First-principles data

We ran DFT-r2SCAN on Pb4SSe2Te [P2/m] and found that its shortest S–X distance (X in the first shell) is 3.065 Å and its distance from S to its farthest first-shell neighbor is 3.076 Å.

When monoclinic InGeS$_{3}$ [C2/m] is calculated with r2SCAN+D3(BJ), the shortest S–X distance (X in the first shell) is 2.223 Å and the distance from S to its farthest first-shell neighbor is 2.267 Å.

We ran r2SCAN+D3(BJ) on monoclinic Ga$_{2}$Se$_{2}$S [Cm] and found that its shortest S–X distance (X in the first shell) is 2.302 Å and its distance from S to its farthest first-shell neighbor is 2.615 Å.

We ran DFT-r2SCAN on monoclinic Ag$_{2}$B$_{2}$TeS$_{2}$Se [C2] and found that its shortest S–X distance (X in the first shell) is 1.912 Å and its distance from S to its farthest first-shell neighbor is 1.928 Å.

We ran HSE06+D3 on monoclinic hafnium trisulfide (HfS$_{3}$) [P2$_{1}$/m] and found that its shortest S–X distance (X in the first shell) is 2.056 Å and its distance from S to its farthest first-shell neighbor is 2.696 Å.

When monoclinic ZrHfS$_{4}$ [P2/m] is calculated with r2SCAN+D3(BJ), the shortest S–X distance (X in the first shell) is 2.534 Å and the distance from S to its farthest first-shell neighbor is 2.563 Å.

We ran DFT-r2SCAN on monoclinic BeMg$_{2}$S$_{3}$ [Cc] and found that its shortest S–X distance (X in the first shell) is 2.130 Å and its distance from S to its farthest first-shell neighbor is 2.184 Å.